4-atom Al cluster on Ru(0001), with a full layer of H in fcc hollows, lowest-energy structure found, unreacted with the surface by r2SCAN+rVV10 (remark: this method missed its lab check; a larger cell may hold a lower, longer shape; rests on an intact structure that is metastable against reacting with the surface) -> cluster binding energy per atom vs. separated adatoms on the surface (positive = bound) 0.49 eV, dissociation energy for loss of one atom as an isolated adatom 0.49 eV, formation energy per atom relative to the bulk metal 0.24 eV, average binding energy per atom of the supported cluster, free-atom reference (positive = bound) 3.50 eV, energy required to break up into separate 2- and 2-atom clusters on the surface 0.42 eV
6-atom Ta cluster on α-cristobalite SiO2(101) at 4.9 F nm⁻², lowest-energy structure found, unreacted with the surface by DFT (PBEsol) (remark: the same calculation in r2SCAN+rVV10 missed its lab check; rests on an intact structure that is metastable against reacting with the surface) -> cluster binding energy per atom vs. separated adatoms on the surface (positive = bound) 5.75 eV, dissociation energy for loss of one atom as an isolated adatom 6.92 eV, formation energy per atom relative to the bulk metal 3.09 eV, average binding energy per atom of the supported cluster, free-atom reference (positive = bound) 5.85 eV, energy required to break up into separate 4- and 2-atom clusters on the surface 7.15 eV, energy required to break up into separate 3- and 3-atom clusters on the surface 7.31 eV
a 6-atom W cluster on bare β-Si3N4(0001), lowest form found, unreacted with the surface by rev-vdW-DF2 (remark: the same calculation in r2SCAN+rVV10 missed its lab check; rests on an intact structure that is metastable against reacting with the surface; the surface is metastable, as it has a lower form) -> cluster binding energy per atom vs. separated adatoms on the surface (positive = bound) -0.01 eV, formation energy per atom relative to the bulk metal 1.69 eV, average binding energy per atom of the supported cluster, free-atom reference (positive = bound) 7.04 eV, energy required to break up into separate 4- and 2-atom clusters on the surface -1.02 eV, energy required to break up into separate 3- and 3-atom clusters on the surface -1.52 eV
6-atom Pt cluster on the bare TiN(100) surface, lowest-energy structure found, unreacted with the surface by RPBE (remark: the same calculation in r2SCAN+rVV10 missed its lab check; a larger cell may hold a lower, longer shape) -> cluster binding energy per atom vs. separated adatoms on the surface (positive = bound) 0.68 eV, dissociation energy for loss of one atom as an isolated adatom 1.19 eV, formation energy per atom relative to the bulk metal 0.72 eV, average binding energy per atom of the supported cluster, free-atom reference (positive = bound) 4.11 eV, energy required to break up into separate 4- and 2-atom clusters on the surface 1.50 eV, energy required to break up into separate 3- and 3-atom clusters on the surface 1.03 eV
5-atom Cu cluster on H-covered Si(100)-(2×1), each dimer atom bearing one H, lowest-energy structure found, unreacted with the surface by rev-vdW-DF2 (remark: the same calculation in r2SCAN+rVV10 missed its lab check; an atom lies within the surface; includes the cost of raising sunken adatoms to the surface; rests on an intact structure that is metastable against reacting with the surface) -> cluster binding energy per atom vs. separated adatoms on the surface (positive = bound) 0.64 eV, dissociation energy for loss of one atom as an isolated adatom 0.85 eV
Mg6 cluster adsorbed on monolayer WSe2, lowest-energy structure found, unreacted with the surface by HSE06+D3(BJ)//r2SCAN+rVV10 (remark: the same calculation in r2SCAN+rVV10 missed its lab check; rests on an intact structure that is metastable against reacting with the surface; the program warned about an electronic state) -> cluster binding energy per atom vs. separated adatoms on the surface (positive = bound) 0.47 eV
a 5-atom Ti cluster on monolayer 1T-HfS2, lowest form found, unreacted with the surface by rev-vdW-DF2 (remark: the same calculation in r2SCAN+rVV10 missed its lab check) -> cluster binding energy per atom vs. separated adatoms on the surface (positive = bound) -0.15 eV, dissociation energy for loss of one atom as an isolated adatom 0.15 eV, formation energy per atom relative to the bulk metal 0.85 eV, average binding energy per atom of the supported cluster, free-atom reference (positive = bound) 4.54 eV, energy required to break up into separate 3- and 2-atom clusters on the surface -0.55 eV
2-atom Mo cluster on chlorinated monoclinic HfO2(-111), with 2.3 terminal Cl and 6.9 bridging Cl per nm², energetically lowest form found, including reactive binding to the surface by DFT (PBEsol) (remark: the same calculation in r2SCAN+rVV10 missed its lab check; may include a change of the surface itself; it reacts with the surface, and a lower structure may well be missing) -> cluster binding energy per atom vs. separated adatoms on the surface (positive = bound) 1.33 eV, formation energy per atom relative to the bulk metal 2.94 eV, average binding energy per atom of the supported cluster, free-atom reference (positive = bound) 4.17 eV
Ti cluster with 3 atoms on Ta(110), lowest-energy structure found, unreacted with the surface by RPBE (remark: the same calculation in r2SCAN+rVV10 missed its lab check) -> cluster binding energy per atom vs. separated adatoms on the surface (positive = bound) 0.29 eV, dissociation energy for loss of one atom as an isolated adatom 0.56 eV, formation energy per atom relative to the bulk metal 0.09 eV, average binding energy per atom of the supported cluster, free-atom reference (positive = bound) 4.72 eV
Mo_6 on ML 1T-SnS2, lowest-energy structure found, unreacted with the surface by HSE06+D3(BJ)//r2SCAN+rVV10 (remark: the same calculation in r2SCAN+rVV10 missed its lab check; rests on an intact structure that is metastable against reacting with the surface) -> cluster binding energy per atom vs. separated adatoms on the surface (positive = bound) 0.10 eV, average binding energy per atom of the supported cluster, free-atom reference (positive = bound) 3.93 eV, energy required to break up into separate 4- and 2-atom clusters on the surface 1.49 eV
cluster of 6 Rh atoms on the clean W termination of WC(0001), lowest-energy structure found, unreacted with the surface by r2SCAN+rVV10 (remark: this method missed its lab check; a larger cell may hold a lower, longer shape) -> cluster binding energy per atom vs. separated adatoms on the surface (positive = bound) 0.31 eV, dissociation energy for loss of one atom as an isolated adatom 0.51 eV, formation energy per atom relative to the bulk metal -0.39 eV, average binding energy per atom of the supported cluster, free-atom reference (positive = bound) 6.18 eV, energy required to break up into separate 4- and 2-atom clusters on the surface 0.74 eV, energy required to break up into separate 3- and 3-atom clusters on the surface 0.59 eV
W_4 on bare wz-ZnO(10-10), lowest-energy structure found, unreacted with the surface by rev-vdW-DF2 (remark: the same calculation in r2SCAN+rVV10 missed its lab check; rests on an intact structure that is metastable against reacting with the surface) -> cluster binding energy per atom vs. separated adatoms on the surface (positive = bound) 2.90 eV, dissociation energy for loss of one atom as an isolated adatom 4.01 eV, formation energy per atom relative to the bulk metal 2.86 eV, average binding energy per atom of the supported cluster, free-atom reference (positive = bound) 5.87 eV, energy required to break up into separate 2- and 2-atom clusters on the surface 3.30 eV